Simulation summary

- NV⁻ center in diamond with Si at the cap and side sites under (+2, −2, −1.5)% strain: r²SCAN hyperfine tensor ¹³C dipolar hyperfine coupling b at C1 24.9 MHz
- Cl6 Er1 Na3 [P-3c1], element: Na, temperature: 600, vacancies: 2: PET-OMat corrected by r²SCAN+rVV10, by classical dynamics log₁₀ D_tr of Na (or upper bound) at 600 K for a vacancy fraction of 2% on its sublattice (classical MD, DFT-corrected potential) -5.75 cm²/s, base-10 logarithm of the partial ionic conductivity of sodium at 600 K with 2% of Na sites unoccupied (value or upper bound) -0.69 log₁₀ of S/cm, Na diffusion activation energy E_a (2% of Na sites vacant, MD with a DFT-corrected MLIP) 0.49 eV
- cubic BN crystal with 10^16.8 beryllium atoms per cubic centimeter, grown at 1700 °C and anion share 1 in a hydrogen ambient of 10^−0.5 bar and subsequently heat-treated at 700 °C: VASP (PBEsol with hybrid band edges) (remark: hydrogen from H2 or its compound with the anion, whichever gives it the lower chemical potential) log10 p (cm^-3) 14.92, acceptor level above the valence band maximum 0.378 eV, dopant chemical potential relative to saturation -1.33 eV
- La1 Sb3 Sn1 Ti3 [Fmmm]: r2SCAN formation energy -0.8 eV per atom